Simulation summary

[PBE] HfO2 (P42/nmc): E − E_fluorite = -34.36 meV atom⁻¹
[PBEsol] ZrO2 (P42/nmc): E − E_fluorite = -19.17 meV atom⁻¹